According to r²SCAN, lithium tantalum oxide (LiTaO$_{3}$) (space group R-3c) has a computed band gap of 3.4 eV. Measurements on LiTaO3 (R3c) find a band gap of 4.8 eV.
At the GGA-PBE level, lithium bismuth hafnium oxide (LiBiHf$_{2}$O$_{6}$) (space group C2/m) (+1.6% isotropic strain within the (001) plane) shows a volume per atom of 16 Å³/atom.